Calculated properties

formula; space group; case; method; remark; result
Ca2Ga2O5; Ima2; Zn-for-Ga substitution (Zn_Ga) (6-fold site), 1/8 substitution; AK13; doubtful: the moment doesn't fit the electron count, so bands are partly filled on this k-mesh; "calculated widest gap near the Fermi level 3.362 eV; calculated gap between filled and empty levels 0.000 eV"
VSn2; P6222; (0001)-oriented surface, slab thickness = 9.7 Å; DFT (r2SCAN); -; magnetic moment 0.80 μB/atom
Pt6Cu5Al; Cmmm; -; DFT (PBEsol); -; lowest optical phonon at the zone centre (negative if imaginary) 74.10 cm⁻¹
KCuH2; C2/m; (110) surface, 8.3 Å film; DFT (r2SCAN); -; electron affinity 1.37 eV
cubic titanium trialuminide; -; Pd-for-Ti substitution (Pd_Ti), 1/8 substitution; hybrid DFT (HSE06); -; substitution energy 0.05 eV
La2RuAgC; P4/mmm; neutral La interstitial (La_i), relative to the pure elements, supercell of 30 atoms; DFT (PBEsol); -; formation energy 3.80 eV
Ba3Mg4La; P4/mmm; (110)-oriented surface, slab thickness = 11.7 Å; HSEsol; doubtful: it includes the strain energy of another functional's geometry; surface energy 0.55 J/m2
Ge7Si4C3; R3m; neutral Ge vacancy (site 2 of 7), 42-atom cell; DFT (r2SCAN); -; "mean outward shift of the defect site's first shell of neighbours -0.377 Å; largest shift of a host atom 0.441 Å"
CaNiCN; P4/nmm; (100)-oriented surface, slab thickness = 10.3 Å; r²SCAN+rVV10; -; work function 3.04 eV
MoReS4; Pmmn; sheet, 1 layer thick; DFT-LDA; -; work function 4.70 eV
CaHgO2; P63/mmc; -; hybrid DFT (HSE06); -; calculated band gap 3.88 eV
Zr6NO2; Pnnm; neutral O vacancy (V_O), periodic cell with 36 atoms; r²SCAN+D3(BJ)-ATM; -; density of states within about 0.4 eV of the Fermi level 0.542 states/eV per atom
Cu2Al; I41/amd; (001)-oriented surface, slab thickness = 5.6 Å; HISS; -; work function 4.39 eV
cadmium telluride; -; Gd-for-Cd substitution (Gd_Cd), 1/16 substitution; DFT (PBEsol); -; "lattice constant a 6.537 Å; mean distance from the doped site to its 4 nearest neighbours 3.001 Å; change in volume per atom 2.246 %"
Hf4SnAsN2; P-6m2; -; DFT (r2SCAN); -; "lattice constant a 3.335 Å; lattice constant c 13.20 Å"
A15 V3Ge; Pm-3n; Lu substituting for V, 1 in 24; rev-vdW-DF2; -; density of states within about 0.4 eV of the Fermi level 1.203 states/eV per atom
MgZn2Hg2Se2Te3; P1; -; DFT (r2SCAN); -; hole mass (harmonic mean over directions) 0.204 m_e
Cs2PdSeTe; Cm; As-for-Te substitution (As_Te), 1/7 substitution; DFT (r2SCAN); -; "calculated widest gap near the Fermi level 0.600 eV; calculated gap between filled and empty levels 0.600 eV"
Ti2MoAlC2; P63mc; Ga-for-Al substitution (Ga_Al), 1/8 substitution; DFT (PBEsol); -; density of states within about 0.4 eV of the Fermi level 0.347 states/eV per atom
BiAlO3; Pcca; (001)-oriented surface, slab thickness = 4.9 Å; DFT-LDA; -; electron affinity 2.96 eV
ScAl3Se4Te2; C2; -; DFT (PBEsol); -; formation energy -0.78 eV/atom
Rb3KCl8; P1; -; DFT (PBEsol); -; formation energy -1.39 eV/atom
Hf2RuAu6; C2/m; (100) surface, 12.0 Å film; HSE12s; doubtful: it includes the strain energy of another functional's geometry; surface energy 1.31 J/m2
lithium cuprate; C2/m; S-for-O substitution (S_O), 1/12 substitution; PBEsol+DMFT; -; "largest lasting moment of a d shell in the paramagnet 0.825 μB; largest instantaneous moment of a d shell 0.945 μB"
monoclinic aluminium niobate; -; As-for-Al substitution (As_Al), 1/6 substitution; hybrid DFT (HSE06); -; "calculated widest gap near the Fermi level 3.200 eV; calculated gap between filled and empty levels 3.200 eV"
TaW3S5Se3; Cm; neutral S-on-Se antisite defect (S_Se) (site 1 of 3), periodic cell with 24 atoms; r²SCAN+SOC; -; density of states within about 0.4 eV of the Fermi level 0.229 states/eV per atom
BaAlGaSe4; Ama2; -; DFT (r2SCAN); -; "shear modulus (Hill average) 17.41 GPa; Young's modulus (Hill average) 43.74 GPa; energy of mixing from BaGa2Se4 and BaAl2Se4 in the Cccm structure 1.673 meV/atom; Poisson's ratio (Hill average) 0.256; longitudinal speed of sound in a polycrystal 3.455 km/s; transverse speed of sound in a polycrystal 1.979 km/s"
VW; Fd-3m; -; r²SCAN+SOC; -; density of states within about 0.4 eV of the Fermi level 0.963 states/eV per atom
Co2Ag3Cu; P3m1; (11-20)-oriented surface, slab thickness = 6.7 Å; hybrid DFT (HSE06); -; work function 4.10 eV
Fr2HgF6; Fm-3m; -; DFT (r2SCAN); -; lattice constant a 9.306 Å
Ga2SeS; R3m; neutral S vacancy, 28-atom cell, from the pure elements; r²SCAN+D3(BJ); -; formation energy 3.60 eV
RuRh4; I4/m; (001)-oriented surface, slab thickness = 7.5 Å; hybrid DFT (HSE06); -; work function 5.22 eV